PBEsol on r2SCAN geometries predicts that the shifted (110) antiphase boundary in AlAs (aluminum arsenide) in F$\bar{4}$3m, No. 216 (translated along the interface relative to the ideal geometry) (remark: not checked against measurements) has a fault energy of 585 mJ/m².
r2SCAN meta-GGA predicts that the antiphase boundary on (111) in Pt3Ti in Pm-3m (with a shift of 1/2[1-10]) (remark: this method missed its lab check) has a fault energy of 249 mJ/m².
RPBE on r2SCAN geometries gives the I1 stacking fault on (0001) in Hf in P63/mmc (under 3% tensile strain along the plane's normal, counting the work against that constant stress) (remark: not checked against measurements) a fault energy of 137 mJ/m².
RPBE on r2SCAN geometries gives the (111) coherent twin boundary with a cation twin plane in NbC (niobium monocarbide) in Fm$\bar{3}$m, No. 225 (remark: not checked against measurements) a fault energy of 183 mJ/m².
HSE06 on r2SCAN geometries gives the I2 stacking fault on (0001) in a random wurtzite Al0.833In0.167N alloy (without solute segregation) (remark: the same calculation in r2SCAN missed its lab check) a fault energy of 157 mJ/m².
HSE06 on r2SCAN geometries gives the intrinsic stacking fault on (111) in BeSe in F-43m a fault energy of 36.8 mJ/m².
HSE06 on r2SCAN geometries gives the coherent twin boundary on (111) in InSb in F-43m (a rotation twin) (remark: not checked against measurements; the cell has little or no gap) a fault energy of 15.5 mJ/m².
RPBE on r2SCAN geometries gives the coherent twin boundary with (111) as the twin plane in Cu (copper) in Fm$\bar{3}$m, No. 225 (ε$_{zz}$ = −3% (z ∥ plane normal), enthalpy at the corresponding fixed σ$_{zz}$) (remark: not checked against measurements) a fault energy of 26.0 mJ/m².
HSE06 on r2SCAN geometries predicts that the inversion boundary (IDB* model) with (11$\bar{2}$0) boundary plane in BN (boron nitride) in P6$_3$mc, No. 186 (remark: not checked against measurements) has a fault energy of 901 mJ/m².
r2SCAN meta-GGA gives the (2,3) stacking fault on (0001) in SiC (silicon carbide) in P6$_3$mc, No. 186 (6H polytype, stacking in Zhdanov notation, counted towards the silicon face) (remark: not checked against measurements) a fault energy of 1.6 mJ/m².
LDA on r2SCAN geometries predicts that the antiphase boundary on (001) in Cu3Pt in Pm-3m (with a shift of 1/2[110]) (remark: the same calculation in r2SCAN missed its lab check) has a fault energy of -10.1 mJ/m².
RPBE on r2SCAN geometries gives the deformation-type intrinsic stacking fault (I2) on (0001) in a random hcp Ru$_{0.833}$W$_{0.167}$ alloy (without solute segregation) (remark: the same calculation in r2SCAN missed its lab check) a fault energy of 453 mJ/m².